First-principles data

orthorhombic perovskite lanthanum chromium oxide, temperature: 600, mass of: La, mass: 52.0 by Boltzmann equation in r²SCAN+U, with La's mass set to 52 (remark: without scattering by spins) → Tr(κph)/3 at T = 600 K from the phonon Boltzmann equation at the r2SCAN+U level, with one atomic species assigned a different mass 3.92 W/m·K, largest eigenvalue of the κl tensor at 600 K (Peierls–Boltzmann equation, r2SCAN+U, mass of one species rescaled) 4.41 W/m·K, κ_lat along the lowest-conductivity axis (T = 600 K, BTE, r²SCAN+U, mass of one atomic species changed) 3.36 W/m·K, ratio of highest to lowest directional lattice thermal conductivity at 600 K from the Boltzmann transport equation with r2SCAN+U and a modified atomic mass for one element 1.31, r2SCAN+U BTE mean phonon thermal conductivity κph at 600 K with no isotope disorder and the mass of one element substituted 3.92 W/m·K, κL along a at 600 K (r2SCAN+U BTE, one element's mass changed) 3.99 W/m·K